Calculated properties

Formula	Symmetry	System	Method	Remark	Result
non-crystalline In–Ga–Zn oxide with [In]:[Ga]:[Zn] = 1:3:6	-	O atom (neighbours Zn at 1.92 Å (which has 3 O), Zn at 1.99 Å (3 O), Zn at 2.01 Å (4 O), Zn at 2.09 Å (4 O); 2.86 Å from the defect) at an O vacancy holding one H (charge -1; as H on metal; the missing O was bonded to 1 Ga and 2 Zn; nearest metals Ga at 1.8 Å, Zn at 1.9 Å, Zn at 2.5 Å, Ga at 2.9 Å and Zn at 3.4 Å)	HSE06 ΔSCF on r2SCAN geometries	not checked against measurements; a learned potential made the glass; it may ionize in a larger cell; metals trap two of the electrons, and in HSE06 such forms are almost never as stable as charge +1; without the cell's charged background, about 0.2 eV higher per unit of positive charge	XPS chemical shift ΔE_b of the O 1s level relative to its mean in the defect-free film -0.05 eV
ordered Hf0.5Zr0.5O2	Pc	Hf-site Al adjacent to O-site N, polar orthorhombic phase, Hf and Zr in alternate (001) planes, charge +1, at a 3-fold site of O, C1 symmetry, atom: the defect's Al, with 4 O and 1 N as neighbours	r²SCAN	-	on-site IFC along the stiffest principal axis (rest of the lattice fixed) 27.9 eV/Å²; on-site force constant along the intermediate principal axis (all other atoms fixed) 17.6 eV/Å²; on-site force constant along the softest direction (all other atoms fixed) 9.75 eV/Å²
IrO2(a) → IrO(a) + O(a) on the Ir(100) facet	-	-	r2SCAN+rVV10//rev-vdW-DF2	this method puts whole depositions too far uphill	reaction energy E_rxn, non-interacting separate adsorbates -0.80 eV
interstitial O atom close to the interface of amorphous HfO2 with single-layer MoS2	-	3.7 Å into the amorphous HfO2 from interface 2, bonded to 1 Hf + 1 O at charge +1, bonded to 3 Hf at charge -2	r2SCAN+rVV10	one site in one model; a metastable level in HSE06; the defect moves or rebonds away from this site; not converged with the cell's size; its depth differs with its charge; the same calculation in HSE06 missed its lab check	defect level (0/-1) above the valence band edge of monolayer MoS2 1.43 eV
diffusion of the pair of substitutional S and a vacancy on Ti sites in bulk C54 TiSi2	-	-	r²SCAN	not checked against measurements; the defect's lowest form includes an antisite, and might come apart; a path might leave an antisite behind	activation barrier for migration 2.73 eV
hexagonal Ti5Si3	P6_3/mcm	Si-site Ca, rich limits set by the pure elements or spontaneous vacancies, ignoring other compounds	r²SCAN	not checked against measurements	defect formation energy of dissolved Ca, Ti-rich chemical potentials, bulk Ca reference 4.09 eV; defect formation energy of dissolved Ca, Si-rich chemical potentials, bulk Ca reference 6.26 eV
non-crystalline In–Ga–Zn oxide with [In]:[Ga]:[Zn] = 3:2:1	-	metal atom (of those within 4 Å) whose 1s level changes most at an O vacancy (charge +2)	HSE06 on r2SCAN geometries	such values missed their lab check, which had only other elements; a learned potential made the glass; some sites aren't minima in HSE06; some sites include a lasting rearrangement of the glass	average absolute ¹¹⁵In quadrupole coupling constant C_Q over 18 sites occupied by In 277 MHz; ¹¹⁵In C_Q magnitude (min. of 18 In sites) 193 MHz; magnitude of the ¹¹⁵In NQCC C_Q, highest of 18 In-occupied sites 366 MHz; 1σ scatter of absolute ¹¹⁵In C_Q values over 18 sites occupied by In 52 MHz
gas-phase ligand-exchange reaction VCl4 + SiH2Cl2 → VHCl3 + SiHCl3	-	-	ωB97X-D3(BJ)	-	reacting V-Cl bond length in reactant 1 2.12 Å; Mayer bond index for the V-Cl bond that reacts in the first reactant 1.20; V Hirshfeld charge (first reactant) 0.34 e; Si–H bond length (reacting bond, second reactant) 1.47 Å; BO_Mayer(Si–H) of the reacting bond in reactant 2 0.94; Hirshfeld charge of the silicon atom in the second reactant 0.35 e
thermal ALD of Pt on Pt(111) from Pt(MeCp)(CH3)3, then O2, then CH3OH	-	doses: 10 Pa for 2 s then 100 Pa for 10 s then 100 Pa for 10 s, with 5 s purges	a mean-field microkinetic model on RPBE//rev-vdW-DF2 (worse than guessing on published processes)	this model missed its lab check; depends on steps whose barriers are unknown; the model has no sink for the precursor's carbon, so any that stays limits growth; etching; that may be false, as this functional puts deposition too far uphill; etching may be this functional's error	net Pt deposition per ALD cycle at 300 °C -0.25 atoms/nm²; net Pt deposition per ALD cycle at 400 °C -3.1 atoms/nm²
cubic RuAl	Pm-3m	random substitution of aluminum by tantalum, 11.8 per 100 lattice sites, or 24% of the Al sites	LDA on PBEsol geometries	-	N(E_F) 0.55 states/(eV atom)
wurtzite GaN	-	Ga-site Be adjacent to Ga-site Ge, charge 0, atom: N with 1 Ge at 1.86 Å, 1 Be at 1.93 Å and 2 Ga at 1.97 Å, 1.9 Å from the defect	HSE06 ΔSCF on r2SCAN geometries	such values missed their lab check	N 1s core-level binding energy shift from the defect-free crystal 0.15 eV
CHC adsorbed on Rh(100)	-	1.16 nm² cell	rev-vdW-DF2	-	E_f per adsorbate at 0.9 nm⁻² (average, referenced to CH4(g) and H2(g)) 1.78 eV; E_f per adsorbate at 3.4 nm⁻² (average, referenced to CH4(g) and H2(g)) 1.81 eV; E_f per adsorbate at 5.2 nm⁻² (average, referenced to CH4(g) and H2(g)) 1.88 eV; E_f per adsorbate at 6.9 nm⁻² (average, referenced to CH4(g) and H2(g)) 1.94 eV; E_f per adsorbate at 7.7 nm⁻² (average, referenced to CH4(g) and H2(g)) 2.24 eV; E_f per adsorbate at 8.6 nm⁻² (average, referenced to CH4(g) and H2(g)) 2.51 eV
product complex for the gas-phase ligand-exchange reaction Mo(CH2CHCH2)4 + AlH3 → MoH(CH2CHCH2)3 + AlH2(CH2CHCH2)	-	singlet	ωB97M-V//ωB97X-D3(BJ)	not checked against measurements	enthalpy at 298 K with respect to the infinitely separated reactants -140.6 kJ/mol
B diffusion along the coincidence interface of Mo(110) with Si-terminated 3C-SiC(111)	-	matched at 6:5 surface cells, rotated by 19.5°, SiC strained by 2.3% and 0.2%	r²SCAN	this method missed its lab check; an idealized interface; some host atoms leave their sites in the lowest form	boron interstitial migration energy in the [-111] direction 1.11 eV; boron interstitial migration energy in the [1-12] direction 1.88 eV
amorphous form of HfF4	-	ligand transfer F* + SiCl(CH3)3 → Cl* + SiF(CH3)3, which hands Cl to a top Hf atom (originally bonded to 6 F), 1.39 nm² cell	HSE06-D3(BJ)//r2SCAN+rVV10	r2SCAN+rVV10 missed its lab check on barriers; one site of one small amorphous model	forward activation barrier starting from the adsorbed reactant 0.65 eV; ΔE_TS (relative to the separated reactants) -0.20 eV; backward barrier from the adsorbed product state 0.94 eV; overall energy barrier, desorption included (largest energy rise from any state to any later state) 0.94 eV
4H-SiC	-	Si-site Zn, on the hexagonal site of Si, net spin 2 μB at charge 0 and 1 μB at charge -1, in a metastable form at charge 0 and -1	HISS	the spin is unsure; this method missed its lab check	(0/1-) CTL above the VBM 0.92 eV; (0/1-) CTL below the CBM 2.76 eV
In on Si's site near the interface of pseudomorphic Si0.75Ge0.25 on Si(001)	-	3.4 Å into the Si from interface 1	TASK	one site in one model; shallow levels aren't counted	equilibrium defect charge state across the full band gap of Si0.75Ge0.25 -1 e
bare monoclinic ZrO2(001) substrate	-	ordered monolayer of the alcohol C8H18O (R-OH → RO* + H*, R = octyl, H* on a surface anion), 3.73 molecules per nm², 1 per cell	r2SCAN+rVV10 on rev-vdW-DF2 geometries	not checked against measurements; the surface may rebuild to a lower form	monolayer formation energy per molecule from the uncoated substrate and the vapor (negative values favorable) -2.75 eV
reduced-density amorphous InGaZnO4 (ρ = 5.53 g cm⁻³)	-	O atom (neighbours Zn at 1.91 Å (which has 3 O), Ga at 1.93 Å (4 O), Zn at 2.12 Å (4 O), In at 2.26 Å (5 O); 2.48 Å from the defect) at an O vacancy (charge +2; the missing O was bonded to 2 In and 1 Zn; nearest metals In at 2.2 Å, In at 2.4 Å, Zn at 2.6 Å, Zn at 3.7 Å and Zn at 3.7 Å), 1 eV broadening, energy scale calibrated to ZnO's measured peak	r2SCAN with a full core hole	such values missed their lab check; a learned potential made the glass	oxygen K-edge XAS onset (0.25 Mb cross-section threshold) 532.12 eV; centroid energy of the O K-edge absorption spectrum between 528 and 548 eV 538.28 eV; O K-edge XANES peak energy (peak 1 of 2) 535.1 eV; photon energy of O K-edge absorption peak 2 of 2 539.2 eV
interstitial H in amorphous In-Ga-Zn-O with an In:Ga:Zn atomic ratio of 2:3:1	-	174-atom sample no. 8	HSE06 (relaxed in HSE06) + transition-state theory with r2SCAN prefactors	a learned potential made the glass; the activation energy is too high, to judge by measurements	log10 of the defect diffusion coefficient in cm²/s at 100 °C, with the Fermi level at the CBM and trapping at charge -1 -18.9
monolayer of NbOI2-type TaOFCl (Cl and F on alternate bridges, with the metals paired across Cl)	-	relaxed from a polar start	GGA-PBEsol	not checked against measurements; it has no polar well	lattice constant along the metal-oxygen chain axis 3.835 Å; lattice vector length along the halogen-bridged axis 6.200 Å; thickness d (outermost atomic plane to outermost atomic plane) 3.86 Å; metal–metal dimerization (long minus short M–M distance across the halogen bridges) 0.426 Å
Si-I	-	As substitutional adjacent to an As substitutional, net spin 0 μB at charge +2 and 1 μB at charge +1	DD-r2SCAN	the pair isn't bound at some charges; such values missed their lab check	Franck–Condon energy E_FC in final charge state +2, from the ground-state geometry of initial charge state +1 0.23 eV; Huang–Rhys factor for lattice relaxation after the charge-state change +1 → +2, evaluated in charge state +2 9.2; effective phonon energy ħΩ in charge state +2, along the +2/+1 configuration coordinate 25 meV; Franck–Condon energy E_FC in final charge state +1, from the ground-state geometry of initial charge state +2 0.18 eV; Huang–Rhys factor for lattice relaxation after the charge-state change +2 → +1, evaluated in charge state +1 8.9; effective phonon energy ħΩ in charge state +1, along the +2/+1 configuration coordinate 21 meV
a-HfO2 functionalized with OH at 6.7 groups/nm²	-	surface O atom (bonded to H and Hf, and to Hf of the adsorbate; donating an H bond to O; 2.7 Å below the adsorbate-free surface's top heavy atom) beside the adsorbed product of the step O-H* + O-HfCl3* → (O)2HfCl2* + HCl (earlier: HfCl4 binds at O-H and loses Cl as HCl), coverage 0.84 per nm²	HSE06 ΔSCF on r2SCAN+rVV10 geometries	its lab check passed, but had no case like this; one small patch, and a learned potential made the glass; the product may have lower forms	O 1s core ionization energy (relative to the vacuum level of the surface with no adsorbate, calibrated using one experimental peak) 535.56 eV; oxygen 1s core-electron binding energy shift (ΔCEBE) from the same level in the substrate 1.21 eV
Ni(CH2CHCH2)2* → Ni(CH2CHCH2)(CH2CCH2)* + H* on the Ni-terminated δ-Ni2Si(100) surface (b < a < c setting) with 5.7 Cl/nm² preadsorbed	-	1.05 nm² cell	RPBE//rev-vdW-DF2	the layer rearranges into a higher form than its reference, and a lower one may exist; DFT didn't follow the whole path; the reactant is unbound in this method, so this means little	energy barrier for the surface reaction from the adsorbed initial state 1.21 eV
aqueous H2SO5 oxidation of Si–H in Si(OSiH3)3-H, a native-oxide-on-silicon cluster model	-	3 further explicit waters, etchant at 1 mol/L, its parts already together, multistep oxidation	ωB97M-V/SMD//B3LYP-D4	this method missed its lab check; a structure keeps a stray imaginary mode	electronic energy of the first transition state (Si–O bond formation with 2 hydrogen transfers) with respect to the isolated reactants 40.3 kJ/mol
Si-doped AlAs (F-43m, 6.25% of As sites substituted, 1.4×10²¹ cm⁻³)	-	periodic array of neutral dopants, at the undoped r2SCAN lattice, no spin-orbit coupling	r²SCAN	not checked against measurements	ΔE_C on doping, lowest sublevel of the split edge 0.037 eV; spectral weight carried by the lowest level arising from the conduction-band-edge splitting 67 %; change in energy on doping of the second-lowest level arising from the conduction band edge splitting 0.134 eV; spectral weight of the second-lowest CBM-derived level 33 %
ligand substitution [Pd(CH3N5)(OH)(H2O)2]⁺ + CH2N5⁻ → [Pd(CH2N5)(CH3N5)(OH)(H2O)] + H2O in aqueous solution	-	ligand, in any protonation state: 5-aminotetrazolate	ωB97M-V/SMD//B3LYP-D4 with 12 explicit outer waters plus a DLPNO-CCSD(T) correction found without them	the same calculation in ωB97M-V/SMD missed its lab check; the method's mean absolute error on like measurements is 2.3 log units	log₁₀ K_bind (25 °C) 9.0
cleavage of the Ti–O bond by H3PO4 in water for the Ti(OH)F2-OTi(OH)3 cluster model of TiO2	-	3 further explicit waters, etchant at 1 mol/L, a path on which the metal first binds the new group	ωB97M-V/SMD//B3LYP-D4	this method missed its lab check; includes the metal's uptake of water; the metal may hold too few waters; forms with a further bridge, which can be much lower, were left out	complexation free energy at 25 °C (reactant complex minus separated reactants) -28.2 kJ/mol; free energy of the Ti–O bond-forming transition state TS1 relative to the isolated reactants at 25 °C -15.3 kJ/mol; relative Gibbs energy of intermediate 1 (bond intact, new group other than H2O on the metal center, 25 °C, separated reactants = 0) -64.2 kJ/mol; Gibbs free energy change ΔG on going from the separated reactants to the second TS (Ti–O bond formation) at 25 °C -36.3 kJ/mol; ΔG of the second intermediate vs. separated reactants (bond intact, new ligand other than H2O on the metal, 25 °C) -59.0 kJ/mol; ΔG(separated reactants → TS3) at 25 °C with 2 H transfers in TS3 -8.6 kJ/mol
OSiMe3- and OH-terminated amorphous SiO2 (2.1 and 2.1 per nm², respectively)	-	O atom (in O3; bonded to 2 O) of reacted O3 (turned into CH3O3 (with CH3 from the slab, on Si)), coverage 0.69 per nm²	r2SCAN ΔSCF on r2SCAN+rVV10 geometries	its lab check passed, but had no case like this; one small patch, and a learned potential made the glass; the surface is metastable, as it has a lower form; other products may be lower	O 1s core-level shift excluding final-state screening, relative to the same line of the substrate 2.44 eV
aqueous-phase reaction between HF and SnF3(OSi(OH)3) producing Si(OH)4 and SnF4	-	undissociated molecules at 1 mol/L in pure water, no explicit solvent	DLPNO-CCSD(T)/CBS//B3LYP-D4 plus ωB97M-V/SMD solvation	checked against only a few measurements; the continuum hydrates HF too weakly	Δ_rG(25 °C) -9.1 kJ/mol
OH2 substituting for S in freestanding monolayer 2H-MoS2	-	-	rev-vdW-DF2	the same atoms are lower as another defect; a lower bound, as the guest's own compounds aren't counted; not checked against measurements	charge-neutral formation energy, Mo-rich limit, with O2 and H2 molecules as the O and H references -0.89 eV; charge-neutral formation energy, S-rich limit, with O2 and H2 molecules as the O and H references 0.45 eV
amorphous Al2O3 with 7.2 OH per nm²	-	C atom (in C16H41N4Ta; bonded to N and 3 C) of reacted Ta(NtBu)(NEt2)3 (turned into C16H41N4Ta (with H2 from the slab, on O)), coverage 0.45 per nm²	HSE06 ΔSCF on r2SCAN+rVV10 geometries	its lab check passed, but had no case like this; one small patch, and a learned potential made the glass; the surface is metastable, as it has a lower form; other products may be lower	C 1s core ionization energy (relative to the vacuum level of the surface with no adsorbate, calibrated using one experimental peak) 290.87 eV